First-principles data

alumina (space group R-3c), corundum-type, isotropic in-plane tensile strain in (11-20), zero stress normal to the plane | r2SCAN (remark: past the first instability in r2SCAN) | length of the most stretched Al–O bond at 10% biaxial strain: 2.254 Å | length of the most stretched Al–O bond at 12% biaxial strain: 2.357 Å | length of the most stretched Al–O bond at 14% biaxial strain: 2.469 Å | length of the most stretched Al–O bond at 16% biaxial strain: 2.577 Å